Relaxed structures from a DFT study of an O vacancy near the interface of Al2O3 on Ge(001)

They can include metastable forms and reference structures, such as a clean host or a free molecule. Learned potentials proposed many of the starting structures, and made any amorphous part.

A periodic cell (Al52Ge96H4O89), relaxed in HSE06:
241
Lattice="11.3521 0 0 0 11.3521 0 0.9681 0.4424 29.8057" pbc="T T T"
O 8.534 8.739 0.088
Ge 5.014 10.559 0.44
Ge 2.055 1.959 0.525
Ge 4.39 4.237 0.464
Ge 7.467 1.426 0.68
Ge 10.604 4.882 0.748
Ge 1.081 6.553 0.807
Ge 7.47 7.446 0.8
Ge 9.875 9.701 0.866
Ge 3.35 0.318 1.895
Ge 5.969 2.943 1.91
Ge 0.312 3.043 1.936
Ge 3.083 5.747 1.951
Ge 5.848 8.792 1.98
Ge 8.845 5.861 2.097
Ge 0.242 8.481 2.074
Ge 8.784 0.075 2.176
Ge 1.758 10.127 3.223
Ge 4.476 7.259 3.335
Ge 10.29 1.56 3.391
Ge 7.34 4.413 3.366
Ge 4.637 1.602 3.499
Ge 1.771 4.319 3.471
Ge 7.347 10.01 3.536
Ge 10.19 7.235 3.62
Ge 0.368 0.14 4.782
Ge 8.804 2.982 4.782
Ge 5.94 5.859 4.783
Ge 3.09 8.69 4.764
Ge 5.989 0.137 4.906
Ge 3.17 2.954 4.911
Ge 0.321 5.756 4.873
Ge 8.778 8.657 4.974
Ge 1.705 7.252 6.243
Ge 4.527 10.06 6.244
Ge 1.739 1.527 6.291
Ge 7.423 1.57 6.276
Ge 4.568 4.434 6.263
Ge 10.221 4.366 6.256
Ge 7.35 7.208 6.306
Ge 10.26 10.112 6.259
Ge 8.846 0.162 7.697
Ge 0.286 2.96 7.676
Ge 5.984 2.996 7.675
Ge 3.135 5.84 7.67
Ge 8.813 5.79 7.679
Ge 0.282 8.652 7.676
Ge 5.942 8.661 7.685
Ge 3.149 11.461 7.698
Ge 4.569 1.553 9.105
Ge 10.244 1.569 9.13
Ge 1.709 4.402 9.091
Ge 7.416 4.381 9.105
Ge 4.539 7.247 9.102
Ge 10.214 7.225 9.115
Ge 1.71 10.058 9.087
Ge 7.393 10.078 9.096
Ge 6.015 0.167 10.546
Ge 3.097 2.939 10.512
Ge 8.81 2.968 10.543
Ge 5.993 5.829 10.465
Ge 11.654 5.816 10.544
Ge 3.103 8.645 10.504
Ge 8.789 8.648 10.536
Ge 11.681 11.495 10.501
Ge 4.567 4.396 11.82
Ge 4.517 10.082 11.876
Ge 10.238 10.116 11.886
Ge 1.692 1.524 12.008
Ge 7.444 1.564 12.024
Ge 10.258 4.349 11.957
Ge 7.353 7.214 11.961
Ge 1.703 7.273 11.979
Ge 5.939 3.046 13.311
Ge 3.18 5.776 13.257
Ge 8.831 5.781 13.331
Ge 5.871 8.67 13.309
Ge 11.632 8.773 13.36
Ge 3.147 11.435 13.396
Ge 8.963 11.516 13.419
Ge 11.556 2.863 13.463
Ge 1.803 4.314 14.643
Ge 7.363 10.094 14.601
Ge 4.652 1.502 14.729
Ge 10.191 7.316 14.688
Ge 7.447 4.33 14.784
Ge 4.475 7.207 14.759
Ge 1.657 10.156 14.929
Ge 10.128 1.627 15.16
Ge 11.768 5.892 15.833
Ge 6.459 0.502 15.975
Ge 6.265 6.068 16.005
Ge 8.552 8.577 16.039
Ge 3.106 2.794 16.113
Ge 2.78 8.351 16.169
Ge 7.927 2.487 16.382
Ge 0.577 0.438 16.571
O 7.47 7.241 16.672
O 1.494 7.065 16.824
H 11.045 5.211 17.011
O 1.772 1.91 17.09
O 6.377 3.146 17.39
O 9.091 9.498 17.388
H 5.956 11.502 17.363
O 3.594 9.075 17.492
O 3.581 3.551 17.651
O 5.789 5.849 17.732
O 8.705 2.337 18.054
O 11.712 10.98 18.076
O 6.473 9.13 18.218
Al 5.253 4.225 18.41
Al 1.846 3.155 18.574
Al 0.972 6.751 18.587
Al 6.604 7.334 18.581
Al 4.784 9.142 18.718
O 1.689 5.094 18.808
Al 7.045 2.403 18.981
O 11.415 3.059 18.977
Al 8.352 9.352 18.996
O 5.788 1.254 19.211
O 1.251 8.312 19.196
O 10.738 6.193 19.329
O 8.154 7.559 19.39
Al 11.686 9.767 19.383
Al 9.87 2.217 19.528
O 5.082 7.657 19.621
O 6.597 3.934 19.753
O 4.371 4.789 19.837
O 10.056 9.148 19.847
O 4.451 10.38 19.93
Al 11.201 4.574 20.028
O 7.703 10.639 20.051
O 2.496 3.02 20.224
Al 6.02 11.276 20.215
O 8.115 1.873 20.337
Al 2.71 4.939 20.335
Al 9.76 7.413 20.345
O 10.266 0.691 20.547
O 9.771 3.725 20.674
O 1.352 10.684 20.694
Al 5.612 4.431 21.147
O 2.967 6.574 21.11
Al 3.091 10.465 21.09
O 1.061 4.968 21.273
Al 4.563 7.489 21.321
Al 8.551 11.649 21.337
Al 11.618 0.43 21.648
Al 8.414 3.103 21.592
O 11.133 7.345 21.712
O 5.659 6.098 21.79
Al 2.713 2.383 21.863
Al 1.386 6.615 21.917
O 8.725 6.949 21.862
O 3.437 0.65 22.007
O 3.504 8.992 22.015
O 6.242 11.497 21.992
O 4.568 3.288 22.066
O 6.207 8.473 22.157
O 0.96 1.888 22.313
O 7.281 4.192 22.35
Al 7.056 6.948 22.5
O 8.804 1.657 22.564
O 8.489 10.331 22.667
Al 4.888 0.588 23.058
Al 10.015 7.095 23.058
Al 6.743 9.861 23.106
O 11.263 10.892 23.156
O 2.559 3.245 23.484
O 1.684 6.708 23.581
Al 4.271 3.441 23.804
Al 3.842 9.064 23.767
O 5.093 10.376 23.876
Al 0.885 2.682 24.037
Al 9.749 10.24 23.955
Al 7.065 4.453 24.086
O 10.367 5.779 24.228
O 10.036 8.462 24.154
O 4.807 1.816 24.311
Al 8.864 1.805 24.276
O 10.278 2.881 24.405
O 4.411 7.578 24.376
O 5.299 4.75 24.513
O 7.349 2.694 24.576
O 2.575 10.018 24.641
Al 1.033 10.908 24.564
Al 12.111 5.922 24.719
O 7.125 9.128 24.82
O 1.303 1.232 25.048
O 9.022 11.548 24.989
O 0.85 4.231 25.165
Al 7.625 7.411 25.233
Al 9.925 4.387 25.356
Al 4.887 6.329 25.43
O 8.121 4.703 25.585
O 11.209 10.06 25.587
Al 10.698 8.247 25.914
Al 5.163 1.454 26.052
O 12.005 6.977 26.133
O 6.568 11.719 26.181
Al 7.295 3.212 26.323
O 9.008 7.626 26.34
Al 6.408 9.96 26.255
O 6.344 6.852 26.418
Al 3.227 10.149 26.363
O 3.702 0.583 26.467
O 2.738 3.097 26.665
O 3.752 5.868 26.709
Al 8.384 11.657 26.722
Al 2.099 1.44 26.754
O 5.656 2.961 26.809
O 8.509 2.132 26.894
Al 0.88 3.839 26.943
O 4.861 9.598 26.937
O 10.416 4.05 27.019
O 2.74 8.507 26.959
O 1.672 10.973 27.218
Al 2.126 6.839 27.262
O 7.895 9.952 27.313
Al 11.242 10.549 27.431
O 11.913 2.172 27.48
Al 3.419 4.356 27.619
O 10.668 8.884 27.631
O 9.97 11.731 27.574
Al 10.123 2.262 27.757
O 1.742 5.094 27.851
Al 8.941 8.628 27.875
Al 6.393 6.809 28.235
Al 3.878 8.611 28.412
O 6.237 5.185 28.863
O 7.998 7.447 28.878
H 5.545 10.504 28.895
O 2.565 1.358 29.013
O 2.547 7.316 28.967
O 5.249 7.779 29.02
Al 2.12 11.032 28.983
H 10.988 5.033 29.184
O 11.761 10.753 29.288
O 9.579 2.594 29.413
O 3.937 3.775 29.366
O 3.293 9.92 29.43
O 7.297 0.746 29.698

A periodic cell (Al52Ge96H4O90), relaxed in r2SCAN:
242
Lattice="11.3521 0 0 0 11.3521 0 0.9681 0.4424 29.8057" pbc="T T T"
O 8.516 8.771 0.094
Ge 5.02 10.571 0.437
Ge 2.07 1.962 0.524
Ge 4.402 4.234 0.482
Ge 7.493 1.419 0.705
Ge 10.593 4.875 0.73
Ge 1.074 6.538 0.813
Ge 7.464 7.458 0.832
Ge 9.882 9.72 0.879
Ge 3.357 0.321 1.901
Ge 5.982 2.937 1.918
Ge 0.299 3.033 1.916
Ge 3.08 5.739 1.956
Ge 5.831 8.797 1.989
Ge 8.85 5.858 2.099
Ge 0.243 8.473 2.071
Ge 8.777 0.06 2.212
Ge 1.76 10.119 3.223
Ge 4.469 7.25 3.339
Ge 10.292 1.553 3.394
Ge 7.345 4.41 3.371
Ge 4.645 1.595 3.506
Ge 1.762 4.303 3.465
Ge 10.193 7.23 3.623
Ge 7.337 9.994 3.554
Ge 0.368 0.131 4.783
Ge 8.807 2.973 4.785
Ge 5.937 5.849 4.785
Ge 3.086 8.678 4.768
Ge 5.987 0.127 4.919
Ge 3.164 2.941 4.907
Ge 0.319 5.742 4.873
Ge 8.774 8.637 4.981
Ge 1.703 7.236 6.243
Ge 4.523 10.045 6.248
Ge 1.741 1.512 6.293
Ge 7.425 1.561 6.28
Ge 4.56 4.421 6.259
Ge 10.224 4.351 6.26
Ge 7.348 7.189 6.312
Ge 10.257 10.099 6.255
Ge 8.845 0.145 7.698
Ge 0.288 2.941 7.679
Ge 5.978 2.985 7.669
Ge 3.133 5.825 7.673
Ge 8.807 5.764 7.68
Ge 0.276 8.636 7.67
Ge 5.938 8.643 7.686
Ge 3.146 11.443 7.7
Ge 4.573 1.534 9.097
Ge 10.246 1.549 9.132
Ge 1.712 4.38 9.095
Ge 7.403 4.364 9.105
Ge 4.539 7.229 9.105
Ge 10.211 7.199 9.103
Ge 1.705 10.037 9.083
Ge 7.391 10.057 9.095
Ge 3.114 2.921 10.511
Ge 8.795 2.941 10.533
Ge 5.992 5.816 10.476
Ge 11.647 5.793 10.537
Ge 3.098 8.627 10.5
Ge 8.78 8.608 10.523
Ge 6.011 11.497 10.54
Ge 11.68 11.469 10.501
Ge 4.582 4.371 11.833
Ge 10.215 4.345 11.937
Ge 4.511 10.065 11.869
Ge 10.236 10.063 11.862
Ge 1.71 1.497 11.994
Ge 7.433 1.541 12.023
Ge 1.7 7.248 11.967
Ge 7.352 7.195 11.98
Ge 3.178 5.755 13.244
Ge 5.955 3.028 13.341
Ge 5.867 8.666 13.311
Ge 11.618 8.728 13.35
Ge 11.557 2.862 13.389
Ge 8.799 5.738 13.367
Ge 3.172 11.424 13.407
Ge 8.914 11.416 13.38
Ge 1.758 4.306 14.599
Ge 4.502 7.163 14.741
Ge 10.182 7.284 14.694
Ge 7.318 10.081 14.669
Ge 4.679 1.485 14.765
Ge 7.475 4.243 14.866
Ge 1.686 10.085 14.897
Ge 10.268 1.435 15.007
Ge 11.753 5.864 15.847
Ge 6.515 0.564 16.046
Ge 3.011 2.745 16.029
Ge 6.285 6.022 15.999
Ge 8.548 8.546 16.052
Ge 8.314 2.32 16.203
Ge 2.799 8.3 16.157
Ge 0.63 0.337 16.554
O 7.492 7.18 16.702
O 1.495 7.032 16.835
H 11.048 5.15 17.013
O 1.728 1.849 17.058
O 9.094 9.478 17.394
H 6.067 0.35 17.496
O 6.197 3.291 17.51
O 3.397 3.609 17.548
O 3.556 9.126 17.462
O 5.638 5.925 17.688
O 8.726 2.432 17.949
O 11.673 10.968 18.084
Al 4.976 4.292 18.203
O 6.443 9.13 18.154
Al 1.802 3.158 18.568
Al 0.996 6.74 18.618
Al 6.559 7.349 18.557
Al 4.761 9.177 18.684
O 1.731 5.103 18.83
Al 7.004 2.478 18.897
O 11.405 3.061 18.976
Al 8.342 9.339 19.004
O 5.777 1.272 19.188
O 1.272 8.314 19.2
O 10.749 6.185 19.342
O 8.11 7.551 19.395
Al 11.686 9.757 19.404
Al 9.861 2.2 19.53
O 5.033 7.69 19.593
O 4.449 4.694 19.804
O 10.053 9.129 19.845
O 4.438 10.404 19.91
O 8.174 1.758 20.144
O 6.899 3.815 20.099
Al 11.156 4.555 20.074
O 7.668 10.591 20.062
O 2.508 2.991 20.201
Al 6.013 11.297 20.208
Al 2.752 4.887 20.344
Al 9.768 7.404 20.344
O 10.291 0.666 20.564
O 9.716 3.713 20.647
O 1.359 10.679 20.694
O 2.976 6.527 21.102
Al 3.095 10.478 21.088
Al 5.651 4.421 21.189
Al 8.55 0.326 21.296
O 1.065 4.919 21.286
Al 4.528 7.51 21.293
Al 8.152 3.197 21.36
Al 11.631 0.424 21.659
O 5.634 6.129 21.696
O 11.164 7.331 21.733
O 8.757 6.974 21.834
Al 2.701 2.398 21.879
Al 1.399 6.561 21.94
O 3.422 0.658 22.021
O 3.501 8.99 22.006
O 6.206 11.509 21.981
O 4.511 3.345 22.073
O 6.226 8.495 22.136
O 0.951 1.895 22.314
Al 7.057 6.949 22.319
O 8.599 1.754 22.452
O 7.25 4.276 22.459
O 8.486 10.368 22.665
Al 4.878 0.606 23.072
Al 10.021 7.098 23.072
Al 6.744 9.885 23.096
O 11.256 10.886 23.159
O 2.538 3.252 23.51
O 1.719 6.66 23.602
Al 4.258 3.487 23.83
Al 3.838 9.075 23.765
O 5.088 10.387 23.881
Al 0.854 2.688 24.044
O 7.367 6.463 24.003
Al 9.727 10.268 23.973
Al 8.79 1.87 24.157
Al 7.098 4.594 24.176
O 9.986 8.467 24.178
O 4.804 1.85 24.309
O 10.36 5.79 24.257
O 10.251 2.882 24.389
O 4.419 7.61 24.397
O 5.274 4.786 24.559
O 2.564 10.013 24.645
Al 1.024 10.909 24.565
O 7.338 2.756 24.654
Al 12.106 5.915 24.743
O 7.131 9.157 24.843
O 8.998 11.63 24.959
O 1.287 1.231 25.054
O 0.825 4.224 25.194
Al 9.92 4.374 25.396
Al 7.627 7.509 25.392
Al 4.895 6.36 25.45
O 11.192 10.073 25.592
O 8.147 4.711 25.729
Al 10.708 8.262 25.949
Al 5.15 1.498 26.053
O 6.555 0.41 26.187
O 12.011 6.982 26.155
Al 6.407 10.007 26.28
O 3.708 0.579 26.444
Al 7.282 3.244 26.398
O 9.033 7.665 26.424
Al 3.237 10.142 26.367
O 6.327 6.916 26.491
O 2.755 3.088 26.634
Al 2.108 1.435 26.743
O 3.773 5.881 26.733
Al 8.382 11.721 26.715
O 5.6 3.014 26.849
Al 0.907 3.826 26.971
O 2.76 8.501 26.97
O 4.873 9.614 26.982
O 8.445 2.158 27.067
O 10.438 4.024 27.059
O 1.688 10.965 27.232
Al 2.147 6.821 27.276
O 7.909 9.995 27.325
Al 11.257 10.579 27.436
O 11.945 2.158 27.518
O 9.985 11.756 27.547
Al 3.496 4.32 27.588
O 10.708 8.915 27.672
Al 10.135 2.27 27.797
O 1.788 5.07 27.868
Al 8.971 8.696 27.95
Al 6.388 6.839 28.292
Al 3.875 8.618 28.444
O 6.257 5.198 28.888
O 7.994 7.484 28.907
H 5.549 10.526 28.888
O 2.63 1.356 28.999
O 2.538 7.326 28.98
Al 2.128 11.044 28.999
O 5.235 7.79 29.098
H 10.979 5.048 29.163
O 11.76 10.817 29.313
O 3.967 3.767 29.369
O 9.677 2.567 29.497
O 3.281 9.918 29.473
O 7.328 0.739 29.7

A periodic cell (Al104Ge192H8O179, charge +2), relaxed in HSE06:
483
Lattice="11.3521 11.3521 0 -11.3521 11.3521 0 0.9681 0.4424 29.8057" pbc="T T T"
O -2.816 8.762 0.08
O 8.574 8.828 0.141
Ge -6.845 15.62 0.361
Ge -6.288 10.558 0.453
Ge 5.053 10.576 0.464
Ge 2.091 13.275 0.505
Ge -9.184 13.354 0.473
Ge 4.418 15.566 0.468
Ge -0.692 4.892 0.719
Ge -3.83 12.763 0.716
Ge 7.498 12.796 0.691
Ge -0.72 16.227 0.742
Ge 1.146 6.555 0.775
Ge -3.855 7.448 0.816
Ge 1.123 17.882 0.828
Ge -1.45 9.704 0.861
Ge -3.842 18.828 0.86
Ge -1.41 21.112 1.011
Ge 0.378 3.053 1.894
Ge 3.16 5.751 1.898
Ge -7.964 11.673 1.891
Ge 3.363 11.653 1.914
Ge -5.326 14.323 1.888
Ge 6 14.302 1.929
Ge 0.335 14.374 1.912
Ge 0.288 8.476 2.048
Ge -5.481 8.791 1.996
Ge 5.877 8.826 2.018
Ge 3.116 17.079 1.968
Ge -2.461 5.85 2.074
Ge -2.457 17.215 2.109
Ge 0.321 19.821 2.103
Ge -2.539 11.402 2.208
Ge 8.79 11.476 2.244
Ge -9.55 10.146 3.235
Ge 1.777 10.119 3.227
Ge -6.858 7.259 3.336
Ge 4.501 7.264 3.331
Ge -1.006 1.595 3.391
Ge 1.828 4.334 3.435
Ge -3.977 4.423 3.36
Ge -1.037 12.908 3.388
Ge -3.983 15.778 3.364
Ge -6.68 12.983 3.473
Ge 4.65 12.96 3.5
Ge 1.779 15.656 3.465
Ge -1.13 7.237 3.598
Ge -3.99 10.004 3.555
Ge 7.36 10.04 3.58
Ge -1.129 18.598 3.633
Ge -2.514 2.999 4.783
Ge -5.388 5.862 4.78
Ge -8.24 8.692 4.773
Ge 3.106 8.687 4.769
Ge -10.957 11.502 4.789
Ge 0.388 11.491 4.786
Ge -2.525 14.339 4.776
Ge -5.386 17.219 4.784
Ge 0.356 5.76 4.851
Ge -5.348 11.508 4.901
Ge 5.99 11.511 4.936
Ge -8.153 14.318 4.898
Ge 3.178 14.308 4.914
Ge 0.34 17.103 4.878
Ge -2.551 8.646 4.97
Ge -2.551 20.018 4.985
Ge -1.102 4.381 6.25
Ge 1.719 7.253 6.24
Ge -6.814 10.079 6.237
Ge 1.716 18.608 6.24
Ge -3.987 7.211 6.304
Ge -1.081 10.113 6.25
Ge 4.53 10.066 6.253
Ge -9.584 12.894 6.284
Ge -3.913 12.935 6.268
Ge 1.752 12.883 6.292
Ge 7.447 12.94 6.277
Ge -1.123 15.724 6.256
Ge -6.764 15.794 6.257
Ge 4.577 15.794 6.251
Ge -3.986 18.569 6.309
Ge -1.073 21.475 6.26
Ge 0.304 2.966 7.675
Ge -2.531 5.788 7.676
Ge 3.151 5.841 7.671
Ge -5.409 8.668 7.675
Ge 0.289 8.656 7.672
Ge 5.95 8.666 7.689
Ge -8.191 11.47 7.705
Ge -2.5 11.518 7.689
Ge 3.151 11.467 7.708
Ge 8.858 11.518 7.7
Ge 0.292 14.318 7.676
Ge -5.355 14.356 7.677
Ge 5.989 14.363 7.669
Ge -2.532 17.144 7.687
Ge 3.145 17.196 7.669
Ge 0.291 20.006 7.678
Ge -1.097 1.576 9.127
Ge -3.945 4.393 9.103
Ge 1.722 4.407 9.086
Ge -1.14 7.229 9.098
Ge -6.816 7.259 9.098
Ge 4.543 7.253 9.104
Ge -3.967 10.089 9.074
Ge 1.705 10.066 9.087
Ge 7.398 10.083 9.093
Ge -6.774 12.919 9.106
Ge -1.11 12.932 9.123
Ge 4.573 12.923 9.094
Ge -3.937 15.743 9.114
Ge 1.707 15.765 9.085
Ge -1.138 18.584 9.115
Ge 1.712 21.415 9.086
Ge 3.11 2.954 10.524
Ge 0.296 5.818 10.524
Ge 5.99 5.837 10.483
Ge -2.589 8.645 10.505
Ge 3.096 8.649 10.502
Ge 8.782 8.646 10.544
Ge -5.338 11.521 10.543
Ge 0.317 11.506 10.499
Ge 6.012 11.531 10.53
Ge 3.103 14.314 10.508
Ge 8.793 14.315 10.53
Ge 0.299 17.174 10.549
Ge 5.983 17.197 10.473
Ge 3.092 19.997 10.514
Ge 0.33 22.846 10.507
Ge -2.544 14.325 10.552
Ge 4.567 4.412 11.849
Ge -1.152 10.11 11.837
Ge 4.511 10.103 11.85
Ge 4.559 15.766 11.833
Ge -1.123 4.362 11.918
Ge -6.84 10.087 11.867
Ge 10.226 10.115 11.885
Ge 1.699 1.531 12.001
Ge -4.017 7.24 11.965
Ge 7.343 7.221 11.985
Ge 1.679 7.276 11.959
Ge -3.92 12.92 12.026
Ge 1.694 12.896 11.988
Ge 7.433 12.907 12.018
Ge -1.115 15.726 11.964
Ge 1.687 18.622 11.995
Ge -2.535 5.794 13.312
Ge 3.154 5.802 13.263
Ge -5.494 8.701 13.33
Ge 5.847 8.701 13.303
Ge 0.216 8.766 13.308
Ge -5.414 14.401 13.339
Ge 5.936 14.404 13.306
Ge 3.175 17.144 13.289
Ge 0.155 2.864 13.408
Ge -8.195 11.434 13.398
Ge 3.14 11.448 13.372
Ge -2.43 11.465 13.398
Ge 8.93 11.485 13.425
Ge 0.234 14.266 13.446
Ge -2.554 17.119 13.378
Ge 0.243 20.114 13.372
Ge 1.699 4.343 14.576
Ge 7.327 10.093 14.643
Ge -1.213 7.342 14.679
Ge 4.444 7.264 14.749
Ge -4.048 10.145 14.665
Ge 4.649 12.852 14.709
Ge 1.803 15.684 14.692
Ge -1.209 18.678 14.729
Ge 1.613 10.136 14.827
Ge -6.707 12.861 14.753
Ge 7.456 15.688 14.768
Ge 4.484 18.578 14.786
Ge -3.89 15.617 14.858
Ge 1.651 21.491 14.897
Ge -1.088 12.842 15.045
Ge 10.092 12.976 15.112
Ge 0.331 5.891 15.829
Ge 6.212 6.048 15.925
Ge 0.397 17.272 15.862
Ge 2.923 2.747 15.984
Ge -5.082 6.059 16.004
Ge 6.434 11.864 15.991
Ge -4.859 11.972 16.049
Ge 2.656 8.369 16.143
Ge 8.456 8.531 16.102
Ge -2.839 8.6 16.057
Ge 3.107 14.118 16.116
Ge 2.779 19.727 16.194
Ge -3.056 13.725 16.259
Ge 7.915 13.839 16.365
Ge 0.521 0.391 16.499
Ge 0.644 11.713 16.581
O -3.878 7.229 16.688
O 7.4 7.17 16.736
O 1.411 7.051 16.833
O 1.481 18.455 16.875
O 1.675 1.846 17.05
H -0.383 5.178 16.994
O 1.791 13.197 17.091
H -0.289 16.607 17.078
O -2.279 9.499 17.411
H 5.939 11.553 17.386
O 6.377 14.527 17.369
O 3.339 3.587 17.509
O 3.066 9.311 17.519
O 8.962 9.356 17.526
H -5.322 11.632 17.456
O 5.427 5.966 17.56
O -7.942 9.076 17.632
O -5.113 14.733 17.612
O 5.888 9.122 17.691
O 3.578 14.857 17.663
O 5.758 17.211 17.723
O 8.683 13.67 18.045
O -2.621 13.833 17.99
O 0.302 22.238 17.995
O -4.945 9.132 18.14
O 0.33 10.947 18.088
Al -6.461 15.663 18.093
Al 6.199 7.514 18.321
Al 5.25 15.582 18.401
Al 1.764 3.126 18.536
Al -4.78 7.357 18.549
Al 0.945 6.726 18.604
Al 4.415 9.277 18.576
Al 1.881 14.455 18.589
Al 0.996 18.015 18.587
Al -6.601 9.175 18.708
O 1.665 5.074 18.84
O 1.737 16.413 18.831
O 0.019 3.038 18.976
Al -3.003 9.357 19.02
Al 7.026 13.77 18.956
Al -4.344 13.892 18.994
O 0.109 14.362 18.983
Al 8.415 9.32 19.169
O 5.742 12.652 19.173
O -0.645 6.164 19.334
O 1.22 8.246 19.302
O -5.589 12.713 19.282
O -3.248 7.578 19.406
Al 0.337 9.739 19.409
O -0.557 17.472 19.407
O 0.924 19.53 19.42
Al 0.305 21.176 19.373
O 4.766 7.801 19.5
O 7.544 7.759 19.492
Al -1.472 13.541 19.536
Al 9.816 13.557 19.523
O -6.306 7.691 19.607
O 4.389 4.698 19.701
O 6.607 15.3 19.741
O 4.376 16.129 19.829
O -1.304 9.135 19.857
O -6.924 10.425 19.913
O 4.349 10.466 19.888
Al -0.177 4.554 20.04
O 7.608 10.633 19.997
O -1.319 20.51 19.96
O -3.702 10.611 20.063
Al -0.123 15.834 20.084
O 2.477 2.958 20.188
Al -5.35 11.333 20.212
Al 5.934 11.309 20.164
O -3.15 13.137 20.179
Al 2.715 4.843 20.339
Al -1.58 7.408 20.337
O 8.064 13.233 20.333
O 2.502 14.351 20.251
O -4.395 15.193 20.276
Al 2.734 16.254 20.358
O 10.187 12 20.498
Al -0.901 18.859 20.485
O -1.065 12.005 20.584
O -1.61 3.711 20.672
O 1.342 10.661 20.718
O -1.546 15.013 20.67
O 1.323 22.048 20.66
Al -5.786 15.887 21.022
Al -8.274 10.484 21.075
Al 3.067 10.479 21.113
Al 5.622 15.779 21.143
O 3.015 6.435 21.161
Al 7.249 7.301 21.204
Al 4.48 7.509 21.224
O 2.999 17.889 21.168
O 1.058 4.894 21.285
Al -2.802 11.687 21.294
O 1.086 16.292 21.325
Al 4.56 18.856 21.303
O 5.832 6.239 21.401
Al 8.406 11.691 21.352
Al -3.094 14.596 21.443
Al 11.504 11.738 21.628
Al 8.368 14.474 21.586
O -2.394 18.342 21.561
O -0.184 7.296 21.735
Al 0.265 11.755 21.677
O 5.676 17.473 21.7
Al 2.551 2.318 21.842
O -2.586 6.978 21.828
Al 1.402 6.535 21.938
O 6.258 11.596 21.924
Al 2.698 13.731 21.897
O 6.325 8.57 21.984
O -7.868 9.005 22.003
O 3.499 8.962 21.982
O -5.181 11.487 21.997
O -7.968 12.018 22.006
O 3.429 12.008 22.022
O -0.018 18.73 22.045
O -5.153 8.504 22.142
O 4.543 14.669 22.071
O -6.772 14.887 22.063
Al 1.529 17.83 22.124
O 0.845 1.842 22.3
Al -4.281 6.987 22.298
O 0.957 13.214 22.343
O 7.249 15.557 22.35
O -2.779 13.083 22.486
O 8.78 13.035 22.56
O -2.882 10.366 22.669
O 8.435 10.382 22.657
O -3.567 15.802 22.657
Al 4.908 11.988 23.024
Al -1.322 7.077 23.066
Al -4.627 9.902 23.092
Al 6.731 9.866 23.084
O 11.163 10.788 23.084
Al -6.513 11.946 23.061
Al -1.447 18.311 23.057
O -0.109 10.864 23.174
O 2.521 3.165 23.44
O 2.554 14.574 23.521
O 1.733 6.641 23.596
Al 3.852 9.055 23.735
Al -7.508 9.062 23.756
O 5.083 10.385 23.764
Al 4.275 14.821 23.814
Al -7.122 14.866 23.762
O 1.881 17.82 23.77
O -6.295 10.396 23.898
Al 0.821 2.627 24.044
O -3.958 6.443 23.963
Al 9.648 10.136 23.976
Al -1.636 10.227 23.974
Al 0.877 13.983 24.066
Al 7.106 15.936 24.102
O -2.146 19.573 24.055
O -0.975 5.763 24.246
O -1.368 8.435 24.176
Al -2.547 13.129 24.182
Al -4.255 15.587 24.166
O 4.538 7.598 24.295
O -6.567 13.23 24.26
O 4.828 13.188 24.303
Al 8.837 13.166 24.274
O -0.979 17.121 24.303
O -1.086 2.866 24.439
O -1.109 14.154 24.412
O 4.447 18.957 24.382
O -5.962 16.136 24.464
O 5.304 16.124 24.517
Al 0.941 22.115 24.493
O 2.578 9.976 24.621
Al 1.026 10.864 24.565
O 7.349 14.096 24.589
O 2.517 21.289 24.635
Al 0.77 5.888 24.731
O -4.061 13.91 24.736
O -4.238 9.149 24.831
Al 0.759 17.202 24.832
O 7.077 9.307 24.877
O 1.207 1.101 25.003
O -2.369 11.56 24.992
O 9.031 11.551 25.013
O 0.872 4.185 25.139
O 1.293 12.531 25.064
O 0.795 15.503 25.219
O -0.275 21.038 25.253
Al -1.427 4.381 25.399
Al 5.062 6.392 25.377
Al -3.716 7.501 25.364
Al 7.996 7.9 25.409
Al -1.425 15.643 25.384
Al 4.918 17.694 25.423
O -0.146 10.026 25.592
O -3.241 15.987 25.631
O -3.202 4.695 25.675
Al -0.625 8.223 25.953
Al -6.246 12.823 26.001
Al 5.118 12.854 26.052
O 0.689 6.938 26.15
O -4.839 11.754 26.231
O 6.631 6.968 26.26
Al -4.959 9.99 26.278
Al -8.133 10.079 26.342
Al 3.229 10.109 26.347
O 6.562 11.815 26.26
Al 7.263 14.6 26.331
O 0.72 18.234 26.278
Al -0.384 19.609 26.295
O -2.316 7.646 26.404
Al 6.395 10.071 26.352
O -7.682 11.869 26.362
O 3.708 11.897 26.422
O 2.791 3.014 26.516
O -5.005 6.894 26.461
Al -4.102 14.553 26.462
O 3.978 5.825 26.649
O 2.778 14.379 26.613
O -2.079 19.131 26.585
Al -2.985 11.689 26.746
Al 8.395 11.732 26.739
Al -9.262 12.736 26.654
O 3.831 17.169 26.72
Al 2.111 12.74 26.751
O -5.848 14.397 26.807
O 5.578 14.394 26.815
Al 0.994 3.811 26.915
O 2.83 8.425 26.89
O 8.503 13.545 26.931
O -0.842 4.068 27.043
O -6.499 9.586 26.953
O 4.867 9.626 26.958
Al 0.928 15.133 26.999
O 2.752 19.805 26.973
O -2.934 13.485 27.119
O -0.921 15.337 27.059
Al 2.248 6.753 27.228
O 1.702 10.91 27.215
O -3.457 9.971 27.32
O 7.943 10.002 27.337
Al 2.268 18.073 27.323
O 1.648 22.308 27.262
O 0.597 2.141 27.45
Al 3.717 4.196 27.42
Al -0.092 10.549 27.433
O -1.365 11.734 27.538
O 0.6 13.473 27.523
O 9.958 11.808 27.627
Al 3.597 15.573 27.553
O 1.962 5.014 27.747
O -0.648 8.887 27.662
Al -1.21 13.59 27.812
Al 10.14 13.717 27.771
O -0.494 20.475 27.825
Al -0.046 22.153 27.81
Al -2.382 8.673 27.934
O 1.871 16.341 27.88
Al 6.56 6.832 28.142
Al 9.075 8.829 28.093
Al -4.941 6.82 28.27
Al 3.932 8.571 28.374
Al 3.907 19.96 28.429
O -4.963 16.54 28.746
O 2.621 7.278 28.929
O -3.338 7.462 28.899
O 5.347 7.746 28.882
H -5.767 10.515 28.905
H 5.564 10.505 28.93
O -8.636 12.758 28.935
O 6.246 16.536 28.861
O -3.266 18.887 28.914
Al 2.156 10.989 28.984
Al -9.11 11.104 29.028
O 2.641 12.659 28.986
O 2.607 18.642 28.995
H -0.255 5.065 29.127
O -6.074 7.796 29.058
H -0.327 16.426 29.163
O 4.1 3.749 29.287
O 0.43 10.779 29.287
O -8.031 9.909 29.449
O 3.318 9.856 29.408
O 9.615 13.985 29.438
O 4.024 15.047 29.356
O -1.654 13.901 29.498
O 0.519 22.359 29.508
O -4.013 12.104 29.716
O 7.34 12.103 29.699
